compound; symmetry; method; result; experiment
LiTlBeCl6; P1, #1; r²SCAN+rVV10; "density 3.66 g/cm³; energy above competing phases 59 meV/atom; cohesive energy 3.15 eV/atom"; -
SrZrN2; R-3m; r²SCAN+rVV10; "density 5.94 g/cm³; energy above competing phases -98 meV/atom; cohesive energy 6.02 eV/atom"; -
Tc2Pd4N; P3m1; DFT (r2SCAN); "density 11.33 g/cm³; energy above competing phases 77 meV/atom; cohesive energy 4.83 eV/atom; states at Fermi level 1.08 per eV per atom"; -
Ca2HfTaN4; R-3m, #166; DFT (r2SCAN); "density 8.24 g/cm³; energy above competing phases 15 meV/atom; cohesive energy 6.32 eV/atom; states at Fermi level 0.16 per eV per atom"; -
orthorhombic SiP2; Pnma, #62; DFT (r2SCAN); "density 2.32 g/cm³; cohesive energy 3.97 eV/atom"; -
MgTi2O2(PO4)2; P21/c; r²SCAN+rVV10; "density 3.31 g/cm³; energy above competing phases -8 meV/atom; cohesive energy 6.12 eV/atom"; -
Sr2InGe; Amm2, #38; r²SCAN+rVV10; "density 4.71 g/cm³; energy above competing phases 9 meV/atom; cohesive energy 3.31 eV/atom; states at Fermi level 0.28 per eV per atom"; -
BiCoO3; Cc, #9; r²SCAN+U; "density 8.61 g/cm³; energy above competing phases 90 meV/atom"; -
Tl2O; P-3m1; r²SCAN+rVV10; "density 10.32 g/cm³; energy above competing phases -82 meV/atom; cohesive energy 3.20 eV/atom"; Tl2O (R-3m): density = 10.45 g/cm³, cohesive energy = 2.69 eV per atom (heats of formation)
Tl2CdSiSe4; I-42m, #121; r²SCAN+rVV10; "density 6.74 g/cm³; energy above competing phases -9 meV/atom; cohesive energy 3.31 eV/atom"; -
Na2SO3; P-3, #147; DFT (r2SCAN); "density 2.69 g/cm³; energy above competing phases 69 meV/atom; cohesive energy 4.08 eV/atom"; density = 2.633 g/cm³, cohesive energy = 2364 kJ/mol (enthalpy of atomisation at 298.15 K)
BaCO3; R3m; optB86b-vdW; "density 4.50 g/cm³; energy above competing phases 19 meV/atom"; BaCO3 (Pnma): density = 4.308 g/cm³
ScGaAl3; Cmmm, #65; DFT-PBEsol; "density 3.89 g/cm³; states at Fermi level 0.31 per eV per atom"; -
Bi2InAlSe6; R3m, #160; r²SCAN+rVV10; "density 6.58 g/cm³; energy above competing phases 59 meV/atom; cohesive energy 3.35 eV/atom"; -
K2Li2ZrSe4; C222, #21; DFT (r2SCAN); "density 3.35 g/cm³; energy above competing phases 49 meV/atom; cohesive energy 3.79 eV/atom"; -
Na2Ba2UO2S4; P-1, #2; r²SCAN+rVV10; "density 4.73 g/cm³; energy above competing phases -40 meV/atom; cohesive energy 5.13 eV/atom"; -
PdAs2; Pa-3; r²SCAN+rVV10; "density 7.86 g/cm³; energy above competing phases -113 meV/atom; cohesive energy 3.88 eV/atom; states at Fermi level 0.14 per eV per atom"; density = 7.9 g/cm³
Ho2SeS2; Immm, #71; r²SCAN+rVV10; "density 5.89 g/cm³; energy above competing phases 8 meV/atom"; -
Ti3OsIr2Ga3; P-62m, #189; DFT (r2SCAN); "density 11.39 g/cm³; cohesive energy 5.73 eV/atom; states at Fermi level 0.668 per eV per atom"; -
MgAlSi; Pnma, #62; DFT-PBE; "density 2.46 g/cm³; energy above competing phases 33 meV/atom; cohesive energy 3.21 eV/atom; states at Fermi level 0.28 per eV per atom"; -
GeSiO4; P-421m, #113; DFT (r2SCAN); "density 2.97 g/cm³; energy above competing phases 66 meV/atom; cohesive energy 5.67 eV/atom"; -
NaBi; P4/mmm; vdW-DF-cx; "density 6.83 g/cm³; energy above competing phases -45 meV/atom; states at Fermi level 0.36 per eV per atom"; density = 6.65 g/cm³ (X-ray)
CuSi2BAs4; I-4; DFT (r2SCAN); "density 4.79 g/cm³; energy above competing phases 82 meV/atom; cohesive energy 3.90 eV/atom"; -
MnNiAs2; P-3m1, #164; DFT (r2SCAN); "density 7.10 g/cm³; energy above competing phases 24 meV/atom; cohesive energy 3.75 eV/atom; states at Fermi level 0.48 per eV per atom"; -
HoCuAsH; P4/nmm, #129; DFT (r2SCAN); "density 8.78 g/cm³; energy above competing phases 43 meV/atom; states at Fermi level 0.02 per eV per atom"; -
half-Heusler TiNiGe; F-43m, #216; DFT (r2SCAN); "density 6.71 g/cm³; energy above competing phases -140 meV/atom; cohesive energy 5.15 eV/atom"; TiNiGe (NiTiSi type, Pnma): density = 7.11 g/cm³ (293 K, X-ray density, X-ray diffraction)
C15 ThIr2; -; DFT (r2SCAN); "density 18.11 g/cm³; energy above competing phases 7 meV/atom; cohesive energy 7.59 eV/atom; states at Fermi level 1.04 per eV per atom"; -
Yb2CdPb; P4/mmm; DFT (r2SCAN); "density 10.14 g/cm³; energy above competing phases 20 meV/atom; cohesive energy 2.55 eV/atom; states at Fermi level 0.53 per eV per atom"; -
HfZr; Pnma, #62; DFT (r2SCAN); "density 9.76 g/cm³; energy above competing phases 32 meV/atom; cohesive energy 6.02 eV/atom; states at Fermi level 0.71 per eV per atom"; -
BaGa2As2; P21/c, #14; DFT (r2SCAN); "density 5.45 g/cm³; energy above competing phases -29 meV/atom; cohesive energy 3.50 eV/atom"; BaGa2As2 (phase not stated): density = 5.53 g/cm³ (200 K, calculated from X-ray cell)
BaCa3Pt; Pm-3m, #221; DFT (r2SCAN); "density 3.95 g/cm³; cohesive energy 3.27 eV/atom"; -
InAsO4·H2O; P-1, #2; r²SCAN+rVV10; "density 4.68 g/cm³; energy above competing phases -4 meV/atom; cohesive energy 4.20 eV/atom"; InAsO4(H2O) (triclinic): density = 4.598 g/cm³ (calculated from X-ray cell)